{"formula": "MoWZr", "sg": "Imma, no. 74", "case": "(011) surface plane, half a plane of W termination above Zr", "xc": "r2SCAN", "Δz of surface W (positive away from the slab center) [Å]": -0.29}
{"formula": "NiAs-type MoN", "case": "(10-11) surface plane, half a plane of Mo termination above N", "xc": "r2SCAN", "Δz of surface Mo (positive away from the slab center) [Å]": -0.17}
{"formula": "C8H11NO7", "sg": "P-1, no. 2", "case": "(10-1) surface plane, H termination above H2O", "xc": "r²SCAN+rVV10", "Δz of surface H (positive away from the slab center) [Å]": -0.41}
{"formula": "B-O5Ta2", "sg": "C2/c, no. 15", "case": "(001) surface plane, O termination above O", "xc": "r2SCAN", "Δz of surface O (positive away from the slab center) [Å]": 0.09}
{"formula": "La2PtO2", "sg": "I4/mmm", "case": "(101) surface, ending in La over O", "xc": "r2SCAN", "Δz of surface La (positive away from the slab center) [Å]": -0.18}
{"formula": "double perovskite MgO6ReSr2", "case": "(100) surface plane, O termination above O", "xc": "r2SCAN", "Δz of surface O (positive away from the slab center) [Å]": -0.20}
{"formula": "Pt6Si5", "sg": "P21/m", "case": "(100) surface, ending in Pt over Si and Pt", "xc": "r2SCAN", "Δz of surface Pt (positive away from the slab center) [Å]": -0.06}
{"formula": "TiSn9O20", "sg": "C2/m", "case": "(10-1) surface, ending in 5 O over TiSn9O10", "xc": "r2SCAN", "Δz of surface O (positive away from the slab center) [Å]": 0.02}